DFT results

crystal  functional  remark  W$_{sep}$ [J m⁻²]
P42/mnm TaO2(110) on P3121 Te(10-10)  r2SCAN+rVV10  this method failed a lab check: work of separation  0.857
fcc Al(100)/orthorhombic BaZnF$_4$(010) interface  r2SCAN+rVV10  this method failed a lab check: work of separation  0.351